## ScInGaAlAs4 [Pm]
DFT-r2SCAN results
volume: 25.6 Å³/atom

## KSrBi [P63/mmc]
WC results
volume: 36.2 Å³/atom

## Zr2Nb2CN3 [R3m]
DFT-r2SCAN results
volume: 11.6 Å³/atom

## LaIrNi2 [R3m]
DFT-r2SCAN results
volume: 18.9 Å³/atom

## CoPd3 [R-3m]
SevenNet-0 (machine-learned potential) results
volume: 14.6 Å³/atom

## Fr2WOCl5 [I4mm]
DFT-r2SCAN results
volume: 31.4 Å³/atom

## Pd3CuIn2 [P4/mmm]
PET-MAD-S 1.6 (machine-learned potential) results
volume: 16.1 Å³/atom

## BaZnAlSi2 [I-4m2]
MACE-MPA-0 (machine-learned potential) results
remark: doubtful: it relaxed to a cell whose proportions differ from the given one's by over 8%
volume: 21.7 Å³/atom

## SrMg3La2 [P4/mmm]
DFT-PBEsol results
volume: 31.5 Å³/atom

## SrPO3F [P21/c]
DFT-HSE06 results
volume: 13.9 Å³/atom

## Mg2Sc3Pd4 [P-3m1]
SevenNet-l3i5 (machine-learned potential) results
volume: 18.1 Å³/atom

## Ti2NbCo [Cmmm]
PET-OMat-S (machine-learned potential) results
volume: 15.4 Å³/atom

## WMo2Co2 [I4mm]
PET-OMat-S (machine-learned potential) results
volume: 13.8 Å³/atom

## ordered Sn0.75Ge0.25P [C2/m]
rev-vdW-DF2 results
volume: 25.6 Å³/atom

## ordered Mg0.75Cd0.25Te [Pm-3m]
DFT-PBEsol results
volume: 26.2 Å³/atom

## LaCaAu2Ga2 [C2/m]
DFT-r2SCAN results
volume: 22.7 Å³/atom